DFT results

[HSE06] Y₄N₂STeSe (space group P1, #1): volume = 23.0 Å³ per atom